First-principles data

According to DFT (r2SCAN), KNaNb2O6 in R3m (remark: doubtful: the cell and its end members may not have kept one structure) has an energy of mixing from KNbO3 and NaNbO3 in the R3m structure of 3.034 meV/atom.